DFT results

Crystal & Space group & Case & Functional & Result & experiment \\
\hline
InAl3AsSb3 & Pmm2 & - & DFT (PBEsol) & crystallographic density Dx 4.581 g/cc; mean NN distance 2.626 angstrom; a-axis lattice constant 4.337 angstrom; b 4.338 angstrom; lattice parameter c 12.25 angstrom; mean bond length between the As site and its 4 nearest neighbours 2.536 angstrom & - \\
Au3AgBi2In2 & Fmmm & - & DFT (PBEsol) & crystallographic density Dx 12.85 g/cc; mean NN distance 2.957 angstrom; a-axis lattice constant 8.995 angstrom; b 9.287 angstrom; lattice parameter c 16.66 angstrom & - \\
manganese zinc sulfide (MnZnS2) & No. 156 & ↑↓↑↓ spin stacking of (10-11) planes & DFT (r2SCAN) & crystallographic density Dx 3.728 g/cc; mean NN distance 2.348 angstrom & - \\
intermetallic LiZrPdGa & No. 215 & - & DFT (r2SCAN) & crystallographic density Dx 7.187 g/cc; mean NN distance 2.708 angstrom; a-axis lattice constant 6.329 angstrom; mean bond length between the Ga site and its 8 nearest neighbours 2.741 angstrom & - \\
FeOCl & P2/c & - & rVV10 & crystallographic density Dx 3.663 g/cc; mean NN distance 2.065 angstrom; a-axis lattice constant 3.410 angstrom; b 7.798 angstrom; lattice parameter c 4.959 angstrom; conventional unit cell angle β 132.4 degrees & FeOCl (Pmmn): density = 3.606 g/cm³ (single crystal, X-ray density) \\
Mo3S5Se & R3 & - & r2SCAN+rVV10 & crystallographic density Dx 5.096 g/cc; mean NN distance 2.357 angstrom; a-axis lattice constant 5.717 angstrom; lattice parameter c 18.21 angstrom; mean bond length between the Mo site and its 6 nearest neighbours 2.460 angstrom & - \\
Cs2Sc2As2O & I4/mmm & - & r2SCAN+rVV10 & crystallographic density Dx 4.715 g/cc; mean NN distance 2.733 angstrom; a-axis lattice constant 4.381 angstrom; lattice parameter c 19.14 angstrom; mean bond length between the Cs site and its 14 nearest neighbours 3.897 angstrom & - \\
MgB2GeN4 & I-42m & - & hybrid DFT (HSE06) & crystallographic density Dx 4.318 g/cc; mean NN distance 1.708 angstrom; a-axis lattice constant 4.004 angstrom; lattice parameter c 8.378 angstrom; mean bond length between the B site and its 4 nearest neighbours 1.646 angstrom & - \\